Simulation summary

Crystal & Symmetry & Theory & Calculated E_g (direct) [eV] \\
\hline
LuLiSe2 & R-3m, No. 166 & HSE06 hybrid DFT & 3.85 \\
IrSCl3 & P2_1, No. 4 & HSE06 hybrid DFT & 3.24 \\